First-principles data

We ran DFT-r2SCAN on Ba3Zn3N4 (#59) and found that its volume is 20.0 Å³/atom.
When a (12-1)-oriented surface of La4Cr4O11 (#6) is calculated with r²SCAN+U, the surface energy is 1.30 J/m2.
We ran DFT-r2SCAN on NiTi2NbN5 (Cm) and found that its volume is 10.6 Å³/atom.
We ran r²SCAN linear response on MnN (P63/mmc) and found that its magnon bandwidth by linear response is 504 meV, its Curie-Weiss temperature by linear response is -66 K, its magnon speed by linear response is 71.5 km/s and its mean-field Néel temperature by linear response is 1603 K.
We ran DFT-r2SCAN on TiCr3B8 (#160) and found that its volume is 8.0 Å³/atom.
When Y2ZnRuO6 (#14) is calculated with DFT-r2SCAN, the density is 6.38 g/cm³, the energy above competing phases is 44 meV/atom and the cohesive energy is 5.91 eV/atom.
We ran DFT-r2SCAN on Ba6SrI14 (#148) and found that its volume is 47.4 Å³/atom.
When Cs6InSb3 (#11) is calculated with r²SCAN+rVV10, the net moment is 0.00 μB/atom.